Computed values

A B atom (in BF2; bonded to 2 F, and to N of the surface) of reacted BF3 (split into BF2 (on N and Si) and F (on Si)) on clean β-Si3N4(0001) slab (surface coverage 0.67 nm⁻²) was studied in r²SCAN ΔSCF on r²SCAN+rVV10 geometries (remark: not checked against measurements; the surface is metastable, as it has a lower form; other products may be lower; less sure, as electrons probably drifted into a level that the hole pulls down), where its shift in B 1s core ionisation energy relative to boron attached to 3 F in BF3 gas equals -2.80 eV and its B 1s core-level shift minus its initial-state part, relative to B bonded to 3 F in gas-phase BF3 equals -3.20 eV.
B on Mg's site next to Ga on Mg's site in MgO (Fm-3m) (charge +2, atom: B with 3 O at 1.41 Å and 3 Mg at 2.44 Å, part of the defect) was studied in HSE06 ΔSCF on r²SCAN geometries (remark: such values missed their lab check, which had only other elements), where its B 1s core-level shift with respect to B_Mg in the +1 charge state equals 0.26 eV.
A B atom (in BCl2; bonded to 2 Cl, and to N and Ti of the surface) of the adsorbed product of the step BCl3 → BCl2* + Cl* on pristine TiN (100) facet (surface coverage 0.86 nm⁻²) was studied in r²SCAN ΔSCF on r²SCAN+rVV10 geometries (remark: not checked against measurements; the product may have lower forms), where its work-function-corrected B 1s binding energy shift vs. B with 3 bonded Cl neighbours in BCl3 vapour (Φ of the adsorbate-free surface added) equals -6.82 eV, its initial-state B 1s binding energy shift (vs. B bound to 3 Cl in gaseous BCl3, work function of the adsorbate-free surface added) equals -3.35 eV and its final-state (FS) term of the B 1s CLS (ref. B bound to 3 Cl in BCl3 gas, adsorbate-free surface WF added) equals -3.47 eV.
Within r²SCAN ΔSCF, the complex formed by a B-on-N antisite and an interstitial H atom in h-boron nitride (P63/mmc) (at the measured lattice, charge -1, atom: B with 1 H at 1.21 Å and 3 B at 1.56 to 1.60 Å, part of the defect) (remark: such values missed their lab check, which had only other elements) is found to have a B 1s core-level shift relative to the perfect crystal of -6.98 eV, an initial-state contribution to the B 1s core-level shift relative to the perfect crystal of -6.31 eV and a screening contribution to the B 1s binding-energy shift with respect to the pristine crystal of -0.67 eV.
The complex formed by a B substitutional on Al and an Y substitutional on Al in wurtzite aluminium nitride (P63mc) (charge 0, atom: B with 3 N at 1.47 to 1.55 Å, part of the defect) was studied in r²SCAN ΔSCF (remark: such values missed their lab check, which had only other elements), where its B 1s core-level shift with respect to B_Al in the 0 charge state equals -0.20 eV, its initial-state component of the B 1s XPS chemical shift, referenced to boron substituting for aluminum in the 0 charge state equals -0.34 eV and its core-hole screening contribution to the B 1s binding-energy shift with respect to substitutional B_Al with charge 0 equals 0.14 eV.
The complex formed by a B substitutional on Ga and a Zn substitutional on Ga in zinc-blende gallium monoarsenide (F-43m) (charge -1, atom: B with 4 As at 2.15 to 2.18 Å, part of the defect) was studied in PBEsol ΔSCF on r²SCAN geometries (remark: such values missed their lab check, which had only other elements; one k-point can split like atoms by about 0.3 eV), where its B 1s core-level shift with respect to B_Ga in the 0 charge state equals -0.27 eV.
The complex formed by an As substitutional on N and a B substitutional on Ga in wurtzite gallium mononitride (charge +2, atom: B with 3 N at 1.53 to 1.55 Å and 1 As at 2.16 Å, part of the defect) was studied in PBEsol ΔSCF on r²SCAN geometries (remark: such values missed their lab check, which had only other elements), where its B 1s core-level shift with respect to B_Ga in the 0 charge state equals 0.39 eV.